Simulation summary

compound  symmetry  system  theory  remark  result
CNTi₂  I4₁/amd, no. 141  V_N–F complex, F coordinated by 6 Ti, vacancy formation energy included, F from HF releasing H₂, removed N referenced to elemental N  RPBE on rescaled r2SCAN geometries  not checked against measurements  energy of solution ΔE_sol (ZPE not included) 1.44 eV; ΔE_sol (with r2SCAN ZPE correction) 1.38 eV
amorphous SiBCN with 8 at.% H (Si₂₈B₂₄N₅₄C₈H₁₀ model)  -  reaction B-N + HBr → B-Br + H-N of one molecule with one B-N bond, at one representative 1.44 Å bond, attacked B coordinated to 2 N and 1 C, leaving N coordinated to 2 B and 1 Si at 98° and 129° to that bond  transition-state theory on r2SCAN+rVV10  not checked against measurements; the glass is a bond-switching model; the attacked bond doesn't fully break; no tunnelling or back reaction  log10 of the frequency factor in s⁻¹ at 25 °C, zero-point term included 14.0; log10 of the frequency factor in s⁻¹ at 400 °C, zero-point term included 13.5; log10 of the frequency factor in s⁻¹ at 900 °C, zero-point term included 13.4
α-Al₂O₃  R3̄c, no. 167  F–Hf defect pair (FO–HfAl), charge 0, atom: O with 2 Al at 1.77 to 1.79 Å and 1 Hf at 2.05 Å, 2.0 Å from the defect  PBEsol ΔSCF on r2SCAN geometries  such values missed their lab check  O 1s core-level shift (CLS) referenced to the ideal bulk crystal -1.04 eV
reconstructed bare β-Si₃N₄(0001)  -  one impact of a neutral 5 eV O atom, incidence along the surface normal, impact parameter 1.78 Å with respect to N at 0.8 Å depth and 0.46 Å with respect to Si at 1.9 Å depth, surface temperature 0 K, depth counted downward from the top host atom  r2SCAN molecular dynamics  one trajectory, not a mean  instantaneous depth of the bombarding particle 54.7 fs into the trajectory -0.13 Å; instantaneous depth of the bombarding particle 68.2 fs into the trajectory -0.42 Å; instantaneous depth of the bombarding particle 82.1 fs into the trajectory -0.63 Å; instantaneous depth of the bombarding particle 103.3 fs into the trajectory -0.32 Å; instantaneous depth of the bombarding particle 165 fs into the trajectory -0.12 Å; instantaneous depth of the bombarding particle 207.1 fs into the trajectory -0.24 Å